formula & symmetry & case & method & result \\
\hline
(010)-oriented orthorhombic intermetallic NbW surface & Cmmm & 11.3 Å slab & r²SCAN+rVV10 & density of states N(E) averaged over approximately E$_{F}$ ± 0.2 eV 0.788 states/eV per atom \\
ZrNbRuC & P-6m2 & - & PBEsol & density of states N(E) averaged over approximately E$_{F}$ ± 0.2 eV 0.607 states/eV per atom; arithmetic mean of the Voigt and Reuss shear moduli 84.78 GPa; modulus of elasticity (Hill average) 225.6 GPa; elastic stiffness c11 360.5 GPa; elastic stiffness c12 137.5 GPa; elastic stiffness c13 150.5 GPa \\